1. ZrNbCu$_2$Sn$_4$ [Cmm2], ordered variant in Cmm2: r2SCAN ρ 8.430 g/cm3, mean NN distance 2.764 angstrom, a-axis lattice constant 5.786 angstrom, b lattice parameter 17.32 angstrom, c 9.269 angstrom
2. BaCaO2 [P4/nmm]: r2SCAN ρ 4.651 g/cm3, mean NN distance 2.310 angstrom, a-axis lattice constant 4.259 angstrom, c 8.243 angstrom, average Ca-site bond length (5 nearest neighbors) 2.263 angstrom
3. Co3Ni2AgIn2 [R3m]: r2SCAN ρ 9.230 g/cm3, mean NN distance 2.546 angstrom, a-axis lattice constant 4.292 angstrom, c 21.37 angstrom, average Co-site bond length (8 nearest neighbors) 2.622 angstrom
4. Hg2WMoN4 [P-6m2]: r2SCAN ρ 11.74 g/cm3, mean NN distance 2.261 angstrom, a-axis lattice constant 2.957 angstrom, c 13.77 angstrom, average Hg-site bond length (6 nearest neighbors) 2.841 angstrom
5. Ca2HfBiO6 [P21/c, No. 14]: PBEsol ρ 6.958 g/cm3, mean NN distance 2.142 angstrom, a-axis lattice constant 5.635 angstrom, b lattice parameter 5.873 angstrom, c 9.886 angstrom, β (conventional cell) 124.7 degrees
6. SrCd$_5$ [F$\bar{4}$3m]: PBEsol ρ 7.411 g/cm3, mean NN distance 3.120 angstrom, a-axis lattice constant 8.351 angstrom, mean first-shell distance at the Cd site 3.171 angstrom
7. Y2TaN3O [Immm]: r2SCAN ρ 7.296 g/cm3, mean NN distance 2.062 angstrom, a-axis lattice constant 3.884 angstrom, b lattice parameter 3.984 angstrom, c 12.26 angstrom, mean first-shell distance at the Y site 2.188 angstrom
8. Ba$_2$ZnP$_2$ [Cmc2$_1$]: r2SCAN ρ 4.436 g/cm3, mean NN distance 2.735 angstrom, a-axis lattice constant 4.278 angstrom, b lattice parameter 18.05 angstrom, c 7.796 angstrom, average Zn-site bond length (3 nearest neighbors) 2.428 angstrom
9. Fe$_2$Pt$_7$ [Fmmm]: PBEsol ρ 18.96 g/cm3, mean NN distance 2.666 angstrom, a-axis lattice constant 3.859 angstrom, b lattice parameter 11.53 angstrom, c 11.63 angstrom, average Fe-site bond length (12 nearest neighbors) 2.692 angstrom
10. magnesium cyanamide (MgCN$_2$) [I$\bar{4}$2d]: PBEsol ρ 1.933 g/cm3, mean NN distance 1.433 angstrom, a-axis lattice constant 8.888 angstrom, c 5.598 angstrom, average Mg-site bond length (4 nearest neighbors) 2.058 angstrom
11. carbon tetraiodide (CI$_4$) [Fdd2]: r2SCAN+D3(BJ) ρ 4.426 g/cm3, mean NN distance 2.174 angstrom, a-axis lattice constant 12.21 angstrom, b lattice parameter 20.95 angstrom, c 6.098 angstrom, mean first-shell distance at the I site 2.175 angstrom; vs experimental value: CI4 (cubic, P-43m): density 4.32 g/cm³
12. B$_5$P$_2$AsSb$_2$ [P1], P1 atomic arrangement with 44% mixed pairs: HSE06 ρ 5.066 g/cm3, mean NN distance 2.026 angstrom, a-axis lattice constant 5.915 angstrom, b lattice parameter 5.954 angstrom, c 9.054 angstrom
13. Ti5Ru7 [P-3m1]: PBEsol ρ 8.756 g/cm3, mean NN distance 2.587 angstrom, a-axis lattice constant 5.119 angstrom, c 7.911 angstrom, mean first-shell distance at the Ru site 2.717 angstrom
14. Sr$_2$PtAuZn$_{12}$ [I4/mmm]: r2SCAN ρ 7.320 g/cm3, mean NN distance 2.645 angstrom, a-axis lattice constant 6.238 angstrom, c 15.77 angstrom, mean first-shell distance at the Zn site 2.776 angstrom
15. Ba2UCrO6 [P4/mmm], P4/mmm order with 33% unlike pairs: PBEsol ρ 7.608 g/cm3, mean NN distance 2.188 angstrom
16. FeMn$_2$Pt$_3$ [P3m1]: PBEsol (remark: not the ground state) ρ 14.81 g/cm3, mean NN distance 2.607 angstrom, a-axis lattice constant 2.749 angstrom, c 12.87 angstrom, average Mn-site bond length (12 nearest neighbors) 2.692 angstrom